hexagonal Cs3LaThSnS6 (0001) surface [#182] / r2SCAN+rVV10 / surface energy 0.5 J/m2
TaOI3 [P21/m], (40-1) surface / r2SCAN+rVV10 / surface energy 0.1 J/m2
monoclinic Ag15CuGa8B8O32 (1-10) surface [#5] / DFT-r2SCAN / surface energy 0.9 J/m2
tetragonal Rh2TiGe (213) surface [#139] / DFT-r2SCAN / surface energy 1.9 J/m2
rhombohedral CsBO2 (0001) surface [#167] / DFT-r2SCAN / surface energy 0.2 J/m2
BaInGe4N7 [P63mc], (10-12) surface / DFT-r2SCAN (remark: may be polar) / surface energy 1.8 J/m2
hexagonal Nb3IrAl2 (10-10) surface [#191] / DFT-r2SCAN / surface energy 2.3 J/m2
orthorhombic TbFeB4 (111) surface [#55] / DFT-r2SCAN / surface energy 2.5 J/m2
BiCu16Hg8Si7Te31I [Cm], (221) surface / DFT-r2SCAN (remark: may be polar) / surface energy 0.3 J/m2
TiTaAuN [P63mc], (10-11) surface / DFT-r2SCAN / surface energy 1.9 J/m2
L12 Cu3Ag (111) surface / DFT-r2SCAN / surface energy 1.3 J/m2
tetragonal Sr2ZrGeO6 (110) surface [#87] / DFT-r2SCAN / surface energy 1.3 J/m2
tetragonal NiCuZn2 (100) surface [#123], no spin / DFT-r2SCAN / surface energy 1.6 J/m2
tetragonal Ni2ThO4 (102) surface [#129] / r2SCAN+U / surface energy 1.1 J/m2
Mg2Cd2OF6 [Fd-3m], (111) surface / r2SCAN+rVV10 (remark: may be polar) / surface energy 1.3 J/m2
triclinic ScHf7N10 (221) surface [#1] / DFT-r2SCAN / surface energy 1.4 J/m2